DFT results

When S substituting for Cu at the coincidence interface of Al-terminated θ-CuAl2(001) with O-terminated α-quartz SiO2(0001) (one solute atom per 1.08 nm², with SiO$_2$ strained 3.5% and -0.4% to fit a 3:5 surface-cell match at 15° rotation) is calculated with DFT-r2SCAN (remark: not checked against measurements; an idealized interface, with no sites tried inside the SiO2; the partner has distorted; the conductor would break within itself first; the fracture surfaces are metastable; the bare oxygen-rich face may have a lower form), the bulk-to-free-surface segregation energy of a substitutional solute, bulk CuAl$_2$ to CuAl$_2$ fracture surface (negative ⇒ segregation favoured) is -2.15 eV.